Calculated properties

Formula & Symmetry & Case & Method & Remark & ΔE relative to the R3 ordered structure (54% unlike pairs) [meV per atom] \\
\hline
rhombohedral AlGa$_{2}$InO$_{6}$ & R3 & R3 configuration, 100% heteroatomic pairs & GGA-PBE & doubtful: it includes the strain energy of another functional's geometry & 6.412 \\